Simulation summary

Task: estimate the HISS result for an O–N defect pair (O_C–N_C) in 4H-SiC (on the hexagonal site of C and the quasi-cubic site of C, net spin 0 μB at charge +1 and 1 μB at charge 0, in a metastable form at charge +1) (remark: one charge is never the lowest (negative U)).
Answer: mass-weighted displacement ΔQ between the charge states (+1/0) 3.03 amu^½ Å and largest displacement of an atom between the charge states (+1/0) 0.60 Å